[PBEsol ΔSCF on r2SCAN+rVV10 geometries] clean Si0.5Ge0.5(100)-p(2×2) with buckled dimers, W atom (in F5W; bonded to 5 F, and to 2 Ge of the surface) of reacted WF6 (split into F5W (on Ge and Si) and F (on Si)), coverage 0.82 per nm² (remark: its lab check passed, but had no case like this; one random arrangement of the alloy; its calibration, in a metal, may not carry over; other products may be lower; less sure, as electrons probably drifted into a level that the hole pulls down; less sure for a transition metal in a compound): W 4f7/2 core-level binding energy (CLBE, from the surface's pre-adsorption vacuum level, aligned to one measured peak) = 39.29 eV